Simulation summary

We ran r2SCAN+rVV10 on a loss peak (mostly the symmetric C-H stretch of CH3 bonded to O) in the infrared difference spectrum (after less before, reacting groups only, field normal to the surface, 20 cm-1 line width) of the step O-Hf(OMe)3* → O-HfH(OMe)2* + H2C=O (earlier: Hf(OMe)4 monomer binds at O-H and loses OMe as MeOH) on α-cristobalite SiO2(101) surface with 4.9 single silanol groups per nm² (simulation cell of 1.6 nm²) (remark: such values missed their lab check in r2SCAN+rVV10; the product may have lower forms) and found that its band position (harmonic approximation) is 2987 1/cm.
We ran DD-r2SCAN on C on O's site next to Ca on Ga's site in beta-Ga2O3 (C2/m) (in its lowest form at each charge) (remark: the pair may not be bound; the supercell may bias an open shell's anisotropy; not checked against measurements) and found that its change in formation energy per unit tensile biaxial strain in the (001) plane for charge state -2 with the Fermi level at the valence band maximum is -427 meV/% and its formation energy strain slope, uniaxial tension ∥ [100], q = -2, E_F − E_VBM = 0 is -113 meV/%.